NaMgCuF6 in P312, (11-20) slab, d_slab = 5.1 Å
functional: r²SCAN+rVV10
remark: doubtful: the run may have ended in a false, metastable or unconverged electronic or spin state
ionization energy: 8.5 eV

TlCdBr3 in Pnma, (010) slab, d_slab = 4.1 Å
functional: HSE06
ionization energy: 7.3 eV

AgPbSeF in P4/nmm, (100) slab, d_slab = 12.3 Å
functional: r2SCAN
ionization energy: 4.9 eV

In5GaSb6 in C2, (100) slab, d_slab = 20.5 Å
functional: PBEsol+D3(BJ)
ionization energy: 4.4 eV

TiSi3C4 in Cm, (010) surface, 6.3 Å film
functional: HSE06
ionization energy: 5.4 eV

TeSe2 in R-3m, sheet, 1 layer
functional: HSE06+D3
ionization energy: 5.9 eV

orthorhombic perovskite YGaO3, (001) slab, d_slab = 10.5 Å
functional: r2SCAN
ionization energy: 6.4 eV

InGa4P5 in I-4m2, (100) slab, d_slab = 7.8 Å
functional: PBEsol
ionization energy: 5.2 eV

GaAl4As5 in I-4m2, (100) slab, d_slab = 8.0 Å
functional: HSE06
ionization energy: 5.8 eV

PbSn2S2Se in Cmc2_1, (110) slab, d_slab = 5.7 Å
functional: HSE06
ionization energy: 5.3 eV

MgCdS2 in Pmc2_1, (010) slab, d_slab = 21.1 Å
functional: LDA
ionization energy: 6.6 eV

BaHOBr in Pnma, (010) slab, d_slab = 6.5 Å
functional: LDA
ionization energy: 6.0 eV